DFT results

SrCuTeF (P21/m)
functional: r2SCAN meta-GGA
average volume per atom: 20.7 Å³/atom

Sr2PbSe3 (No. 123)
functional: r2SCAN+rVV10
average volume per atom: 30.0 Å³/atom

Na2CaHfO4 (No. 5)
functional: r2SCAN meta-GGA
average volume per atom: 12.7 Å³/atom

VWP2 (No. 194)
functional: DFT (PBEsol)
average volume per atom: 13.6 Å³/atom

AuPbBi (No. 216)
functional: DFT (PBEsol)
average volume per atom: 27.8 Å³/atom

Sr2CaF6 (No. 71)
functional: r2SCAN meta-GGA
average volume per atom: 15.2 Å³/atom

lithium bichromate (No. 12)
functional: r2SCAN meta-GGA
average volume per atom: 12.6 Å³/atom

zinc phosphorus triselenide (No. 148)
functional: HSE06+D3
average volume per atom: 21.6 Å³/atom

Pb6Sn(CO3)7 (No. 173)
functional: r2SCAN meta-GGA
average volume per atom: 13.5 Å³/atom

ThIrSb (No. 216)
functional: r2SCAN meta-GGA
average volume per atom: 25.5 Å³/atom

K2Li2SiSe4 (No. 21)
functional: r2SCAN meta-GGA
average volume per atom: 25.2 Å³/atom

RbNaSO3 (No. 164)
functional: r2SCAN+rVV10
average volume per atom: 15.3 Å³/atom